Calculated properties

When the etch step (*O)3Si(OH) + HF(g) + HF(g) → (*O)3SiF + HF(g) + H2O(g) (HF replacing OH, with a second HF as the proton's relay) on hydroxylated α-cristobalite SiO2(101) with 4.9 single silanols per nm² (lateral cell area of 1.63 nm²) is calculated with HSE06-D3(BJ)//r2SCAN+rVV10 (remark: r2SCAN+rVV10 missed its lab check on barriers), the intrinsic barrier from the adsorbed state is 0.90 eV, the E_TS relative to the separated reactants is -0.20 eV, the reverse activation barrier relative to the adsorbed products is 1.44 eV and the max_(i<j) (E_j − E_i) along the reaction path, including desorption is 1.33 eV.

When the etch step (*N)3Si(NH2) + HF(g) → (*N)3SiF + NH3(g) (HF replacing NH2, with a neighbouring group of the surface as the proton's relay) on β-phase Si3N4 (10-10) surface functionalized with NH2 at 4.5 groups/nm² and NH at 4.5 groups/nm² (periodic slab with a lateral area of 1.32 nm²) is calculated with HSE06-D3(BJ)//r2SCAN+rVV10 (remark: r2SCAN+rVV10 missed its lab check on barriers; a higher saddle may lie on the way; the saddle covers only part of the step), the ΔE‡ relative to the adsorbed reactants is 0.71 eV, the E_TS (relative to separated reactants) is -0.14 eV and the E_a,rev (from adsorbed products) is 1.24 eV.

When the reaction Si-H* + InMe3 → Si-InMe2* + CH4 (ligand exchange on a hydrogen-ended surface) on Si(111):H (one H per top-layer Si) (periodic cell with a 1.15 nm² cross section) is calculated with r2SCAN+rVV10 (remark: not checked against measurements), the barrier height ΔE‡ referenced to the adsorbed reactant state is 1.08 eV, the energy of the transition state with respect to the infinitely separated reactants is 0.67 eV, the activation barrier for the reverse reaction, starting from the adsorbed products is 2.09 eV and the effective activation barrier E_eff (maximum height of any state above any preceding state, desorption included) is 1.08 eV.

We ran r2SCAN on r2SCAN+rVV10 geometries on the reaction Si-O + HF → Si-F + H-O of one molecule with one Si-O bond in non-crystalline MgSiO3 (for cleavage of one typical Si–O bond of length 1.62 Å, Si center bound to 4 O, departing O bound to 1 Si and 2 Mg, angles at O of 98° and 130° to the bond) (remark: barely checked against measurements; a learned potential made the glass; other bonds change too; probably about 0.2 eV too low, to judge by coupled cluster on molecules; the search is unsure in glasses with a metal; the highest of 2 saddles; includes the molecule's move from another atom, where it may react more easily) and found that its E_a (from the molecule's lowest state next to the bond) is 2.55 eV.

We ran r2SCAN+rVV10 on the reaction SiCl2(g) + CH3* → CH2(SiHCl2)* (insertion in a surface bond) at a surface Si atom on otherwise H-covered 4H-SiC(0001) (a neighbouring Si bears H, 0.98 nm² cell) (remark: not checked against measurements) and found that its forward reaction barrier from the adsorbed state is 1.89 eV, its TS energy vs. separated reactants is 1.52 eV, its reverse barrier is 3.17 eV and its overall barrier height, largest energy difference between any state and a later, higher one is 1.89 eV.

When the reaction H* + H* → H2(g) (recombinative desorption) at neighbouring atoms of two dimers in one row (Si-H and Si-H) on otherwise clean Si(001)-2×1, with one Sn atom in the nearest like top site that isn't bonded to the site (2.36 nm² cell) is calculated with rev-vdW-DF2//r2SCAN+rVV10 (remark: r2SCAN+rVV10 missed its lab check on barriers; a bare dimer is flat rather than buckled in some state), the activation energy is 1.99 eV and the E_a,rev (from adsorbed products) is 0.04 eV.

When the reaction H* + H* → H2(g) (recombinative desorption) at two neighbouring atoms of a step's edge (Si-H and Ge-H) on hydrogen-terminated Si(001)-2×1 surface with SB steps in the non-rebonded configuration (4.73 nm² slab cell) is calculated with RPBE//r2SCAN+rVV10 (remark: r2SCAN+rVV10 missed its lab check on barriers; a spin crossing wasn't calculated; a state with two lone dangling bonds may have a lower, spin-polarized form), the activation energy is 1.96 eV and the E_a,rev (from adsorbed products) is 0.06 eV.

We ran RPBE//r2SCAN+rVV10 on the reaction AsH2* + H* → AsH* + H2(g) (elimination from an adsorbed fragment; the group's H leaves with the other site's H) at a threefold atom at the trench's edge and the dimer atom that it bears (Ga-AsH2 and As-H) on β2(2×4) reconstruction of otherwise bare GaAs(001) (2.55 nm² slab cell) (remark: not checked against measurements) and found that its activation energy is 1.62 eV.

We ran HSE06-D3(BJ)//r2SCAN+rVV10 on the reaction Ru(CO)3(tmm·H)* + H2 → Ru(CO)2(tmm·H)(H2)* + CO on hydroxylated monoclinic ZrO2(-111), with 4.5 bridging OH per nm², carrying the product of O-H* + Ru(tmm)(CO)3 → O-Ru(CO)3(tmm·H)* (lateral cell area: 1.33 nm²) (remark: not checked against measurements; a lower path may exist; the ligand could probably leave far faster unaided) and found that its transition-state energy relative to the adsorbed state is 0.99 eV and its apparent activation energy relative to the separated reactants is 0.84 eV.